Calculated properties

Mg2SnSe4 (space group Imma); r²SCAN+rVV10; mean atomic volume: 24.8 Å³/atom